HfTiV₂O₈ (Cmm2), neutral vacancy on the vanadium sublattice (v_{V}) (site 1 of 2), 24-atom cell, chemical potentials of the pure elements; DFT (PBEsol); formation energy: 7.1 eV
Pt₂Ni₂GeSi₃ (Pm), neutral vacancy on the platinum sublattice (V_{Pt}) (site 2 of 2), 32-atom cell, chemical potentials of the pure elements; PET-OMat-S (machine-learned potential); formation energy: 1.9 eV
NbMoAl₁₀ (R3̄), neutral molybdenum on the niobium site (Mo_{Nb}), 48-atom cell, chemical potentials of the pure elements; DFT (r2SCAN); formation energy: 0.0 eV
Nb₃CN₂ (P6̄m2), neutral vacancy on the niobium sublattice (V_{Nb}) (next to 6 N), 24-atom cell, chemical potentials of the pure elements; DFT (LDA) (remark: doubtful: it includes the strain energy of another functional's geometry); formation energy: 4.7 eV
NaCl-type strontium monoselenide, neutral selenium interstitial (Seᵢ), supercell of 32 atoms, under selenium-rich conditions; PBE+D3(BJ) (remark: doubtful: it includes the strain energy of another functional's geometry); formation energy: 1.9 eV
Ni₃RuSi₈ (Pm3̄m), neutral vacancy on the silicon sublattice (V_{Si}), 24-atom cell, chemical potentials of the pure elements; DFT (LDA) (remark: doubtful: it includes the strain energy of another functional's geometry); formation energy: 2.2 eV
MgCu2-type SrAl₂ (Fd3̄m), neutral vacancy on the strontium sublattice (V_{Sr}), supercell of 48 atoms, under strontium-rich conditions; DFT (PBEsol) (remark: doubtful); formation energy: 2.0 eV
In₄GaAlSb₆ (Pm), neutral vacancy on the antimony sublattice (V_{Sb}) (next to 1 Al, 1 Ga and 2 In), 24-atom cell, chemical potentials of the pure elements; PW91 (remark: doubtful: it includes the strain energy of another functional's geometry); formation energy: 2.2 eV
Ni2GeSi (P21/m), neutral Ni vacancy (site 1 of 2), 32-atom cell, from the pure elements; DFT (PBE); formation energy: 1.6 eV
CdSnPAs (R3m), neutral vacancy on the cadmium sublattice (V_{Cd}), 28-atom cell, chemical potentials of the pure elements; DFT (PBEsol); formation energy: 1.2 eV
GaAlNAs (P3m1), neutral vacancy on the gallium sublattice (V_{Ga}) (4-fold site), 32-atom cell, chemical potentials of the pure elements; DFT (LDA) (remark: doubtful: it includes the strain energy of another functional's geometry); formation energy: 1.0 eV
Na₂SeO₄ (disodium selenate) (Fddd), neutral vacancy on the oxygen sublattice (V_{O}), 28-atom cell, chemical potentials of the pure elements; TPSS (remark: doubtful: it includes the strain energy of another functional's geometry); formation energy: 1.1 eV
CuAu-type In₀.₅Ga₀.₅P, neutral fluorine interstitial (Fᵢ), 32-atom cell, chemical potentials of the pure elements; DFT (PBE); formation energy: -1.1 eV
ordered Cd₀.₅Hg₀.₅Te (Cm), neutral vacancy on the mercury sublattice (V_{Hg}) (site 2 of 3), 36-atom cell, chemical potentials of the pure elements; PET-OMat-S (machine-learned potential); formation energy: 1.4 eV
Sn3GeO8 (C2/m), neutral Sn vacancy (site 2 of 2), 36-atom cell, from the pure elements; PBE+D3(BJ) (remark: doubtful: it includes the strain energy of another functional's geometry); formation energy: 12.1 eV
ordered In₀.₂Ga₀.₈N (I4̄), neutral gallium interstitial (Gaᵢ), 30-atom cell, chemical potentials of the pure elements; PET-OMat-S (machine-learned potential); formation energy: 6.3 eV
CuGaS₂ (copper gallium disulfide) (R3̄m), neutral vacancy on the gallium sublattice (V_{Ga}), 28-atom cell, chemical potentials of the pure elements; DFT (r2SCAN); formation energy: 1.4 eV
TiSnSSe₃ (P3m1), neutral hydrogen interstitial (Hᵢ), 24-atom cell, chemical potentials of the pure elements; PET-OMat-S+D3(BJ) (machine-learned potential); formation energy: 0.1 eV
zinc-blende ZnO, neutral zinc interstitial (Znᵢ), supercell of 32 atoms, under zinc-rich conditions; DFT (LDA) (remark: doubtful: it includes the strain energy of another functional's geometry); formation energy: 2.1 eV
KHgSb (P63/mmc), neutral Hg-on-Sb antisite, 24-atom cell, from the pure elements; DFT (PBE) (remark: doubtful); formation energy: 0.7 eV
MgCdSSe (P3m1), neutral magnesium on the cadmium site (Mg_{Cd}), 36-atom cell, chemical potentials of the pure elements; PET-OMat-S (machine-learned potential); formation energy: -1.4 eV
Si₄Ge₃C (P4̄3m), neutral carbon on the germanium site (C_{Ge}), 32-atom cell, chemical potentials of the pure elements; SCAN (remark: doubtful: it includes the strain energy of another functional's geometry); formation energy: 1.1 eV
Al2AsSb (R3m), neutral O interstitial, 28-atom cell, from the pure elements; SevenNet-l3i5+D3(BJ) (machine-learned potential); formation energy: -2.4 eV
Sn3Ge2 (Cm), neutral Sn vacancy (site 2 of 6), 30-atom cell, Ge-rich; DFT (LDA) (remark: doubtful: it includes the strain energy of another functional's geometry); formation energy: 1.4 eV